DFT results

With DFT-r2SCAN, we obtain for LiTlCl2 [Cmcm, orthorhombic] (under biaxial strain of +3% in the (010) plane) a computed band gap of 3.9 eV.

Calculations on MoNi [P4/nmm, tetragonal] (in the TaNi lattice) with HISS yield a computed band gap of 0.0 eV.